First-principles data

1. rhombohedral La₂CF in #166: r²SCAN width of the energy window where the principal components of Re ε differ in sign 0.00 eV, chroma 4, L* 54, a* (CIE 1976 L*a*b*) -3, yellowness (b*) -2, minimum plasma energy over polarizations 3.81 eV
2. HfTa4B6 in Cmmm: r²SCAN width of the energy window where the principal components of Re ε differ in sign 0.00 eV, chroma 6, L* 77, a* (CIE 1976 L*a*b*) 1, yellowness (b*) 6, minimum plasma energy over polarizations 4.05 eV
3. tetragonal Fe₄CoAl in #123: r²SCAN width of the energy window where the principal components of Re ε differ in sign 0.00 eV, chroma 2, L* 78, a* (CIE 1976 L*a*b*) 0.00, yellowness (b*) 2, minimum plasma energy over polarizations 5.29 eV
4. hexagonal LaNbGe₃ in #194: r2SCAN+rVV10 width of the energy window where the principal components of Re ε differ in sign 0.00 eV, chroma 2, L* 76, a* (CIE 1976 L*a*b*) 1, yellowness (b*) -1, minimum plasma energy over polarizations 3.07 eV